First-principles data

Q: What does DFT-HSE06 give for Cr incorporated on the Ga sublattice (Cr_Ga) in hexagonal GaN (charge -1, spin 2, about C3v symmetry, nucleus: N with 3 Ga at 1.92 Å and 1 Cr at 2.02 Å, 2.02 Å from the atom with the most spin)?
A: The nitrogen-14 hyperfine interaction tensor eigenvalue closest to zero is -2.78 MHz, the ¹⁴N A-tensor eigenvalue of intermediate magnitude is -2.78 MHz, the largest-magnitude principal value of the ¹⁴N hyperfine tensor is -3.73 MHz and the core spin-polarisation contribution to the ¹⁴N Fermi contact term is 0.26 MHz.

Task: estimate the DFT-HSE06 result for Hf incorporated on the Al sublattice paired with an Al vacancy (Hf_Al–V_Al) in w-AlN (charge 0, spin 1, about Cs symmetry, nucleus: N with 2 Al at 1.81 Å and 1 Hf at 1.95 Å, 3.31 Å from the atom with the most spin).
Answer: nitrogen-14 hyperfine interaction tensor eigenvalue closest to zero 1.38 MHz, ¹⁴N A-tensor eigenvalue of intermediate magnitude 1.74 MHz, largest-magnitude principal value of the ¹⁴N hyperfine tensor 4.72 MHz and core spin-polarisation contribution to the ¹⁴N Fermi contact term -1.11 MHz

Task: estimate the DFT-HSE06 result for Si incorporated on the B sublattice paired with a B vacancy (Si_B–V_B) in BN (F-43m, no. 216) (charge -1, spin 1/2, about Cs symmetry, nucleus: N with 4 B at 1.56 to 1.59 Å, 2.43 Å from the atom with the most spin).
Answer: nitrogen-14 hyperfine interaction tensor eigenvalue closest to zero 6.06 MHz, ¹⁴N A-tensor eigenvalue of intermediate magnitude 6.14 MHz, largest-magnitude principal value of the ¹⁴N hyperfine tensor 14.2 MHz and core spin-polarisation contribution to the ¹⁴N Fermi contact term -2.44 MHz